At the r2SCAN+rVV10 level, C4H6BF4LiO2 [P212121] shows a size of the B NMR quadrupolar coupling C_Q of 0.425 MHz and a highest zero-field quadrupole resonance frequency of the B nuclei of 0.213 MHz. At the r2SCAN+U level, mercury cobalt plutonium oxide (HgCoPu2O8) [Cmmm] shows a principal EFG component V_zz at the Co site of 9.62 ×10²¹ V/m², a η_Q(Co) of 0.44, a size of the Co NMR quadrupolar coupling C_Q of 97.7 MHz and a highest zero-field quadrupole resonance frequency of the Co nuclei of 20.5 MHz. According to r2SCAN+U, potassium chromium vanadium oxide (KCrV2O7) [P2/c] has an average electron effective mass of 7.00 m₀. According to r2SCAN, the Ta-Cr-Al compound Ta6Cr5Al [Immm] has a G-modulus of 75.7 GPa, an elastic modulus of 203 GPa, a Poisson coefficient of 0.34, a mass density of 12.7 g/cm3, an inverse volume compressibility of 207 GPa and a universal anisotropy index (5G_V/G_R + K_V/K_R − 6) of 0.19. According to r2SCAN, yttrium gallium carbide (Y4Ga2C) [I4/mmm] has an average volume per atom of 24.1 Å³/atom. At the r2SCAN+rVV10 level, CuH8C10O4F6 [P-1] shows an average Bader volume of Cu of 11.3 Å^3, an average Bader volume of H of 5.9 Å^3, an average Bader volume of C of 8.0 Å^3, an average Bader volume of O of 14.9 Å^3 and an average Bader volume of F of 14.9 Å^3. At the r2SCAN level, molybdenum aluminum silicide (MoAlSi) [P3212] shows a R(450 nm) of 44 %, a R(550 nm) of 44 %, a R(633 nm) of 42 % and a R(650 nm) of 42 %. At the r2SCAN level, cerium aluminum vanadium sulfide (Ce3AlVS7) [P63] shows a mass density of 4.47 g/cm3. At the r2SCAN level, the Ca-Pt-Zn-Ga compound CaPtZn2Ga [Imm2] shows an average volume per atom of 18.4 Å³/atom. According to r2SCAN, K5PoO6 [C2/m] has a total magnetic moment per atom of 0.08 μB per atom. According to r2SCAN+rVV10 shifted to the HSE06 gap, europium tin iodide (EuSnI4) [C2/m] has a zero-frequency electronic refractive index of 2.13, an optical dielectric constant of 4.55, a refractive index at a wavelength of 589 nm of 2.23, a static electronic birefringence of 0.072, an optical anisotropy Δn (589 nm) of 0.098 and a direct absorption onset at α = 1 μm⁻¹ of 3.08 eV. At the r2SCAN level, yttrium scandium hafnium nitride (Y2ScHf3N6) [C2/m] shows a Hf–N nearest-neighbor distance of 2.21 Å, a Sc–N nearest-neighbor distance of 2.34 Å and an Y–N nearest-neighbor distance of 2.37 Å. At the r2SCAN level, SRO [R-3c] shows a colour parameter L* of 48, a CIELAB a* of 8, a b* (CIELAB color) of -11 and a CIELAB chroma C* of 14. According to r2SCAN, half-Heusler MgNiBi [F-43m] has a PDOS(E_F) of nickel 3d orbitals per eV per atom of Ni of 0.59, a PDOS(E_F) of bismuth 6s orbitals per eV per atom of Bi of 0.032 and a PDOS(E_F) of bismuth 6p orbitals per eV per atom of Bi of 0.59. According to r2SCAN, the Ca-Pd-Bi compound Ca6Pd2Bi [Immm] has a PDOS(E_F) of calcium 3d orbitals per eV per atom of Ca of 0.48, a PDOS(E_F) of palladium 4d orbitals per eV per atom of Pd of 0.13, a PDOS(E_F) of bismuth 6s orbitals per eV per atom of Bi of 0.013 and a PDOS(E_F) of bismuth 6p orbitals per eV per atom of Bi of 0.28. According to r2SCAN, the Mg-Ag-Sn compound MgAg6Sn [P4/mmm] has a DOS at E_F of 0.30 per eV per atom.